We ran RPBE//rev-vdW-DF2 on the surface reaction CH<sub>3</sub>OH(ad) → CH<sub>2</sub>OH(ad) + H(ad) on ethylbenzene-modified Ru(10-15) (1.8 molecules nm⁻²) (1.69 nm² cell, PhEt: ethylbenzene) (remark: the reactant is unbound in this method, so this means little) and found that its activation barrier relative to the adsorbed reactant is 0.71 eV.
When dissociation of adsorbed cyclo[CH(CH<sub>2</sub>CH<sub>3</sub>)CH<sub>2</sub>CH<sub>2</sub>CH<sub>2</sub>CH<sub>2</sub>] into cyclo[C(CH<sub>2</sub>CH<sub>3</sub>)CH<sub>2</sub>CH<sub>2</sub>CH<sub>2</sub>CH<sub>2</sub>]* and H* on Mo(110) is calculated with RPBE//rev-vdW-DF2 (remark: the reactant is unbound in this method, so this means little), the activation barrier relative to the adsorbed reactant is 1.19 eV.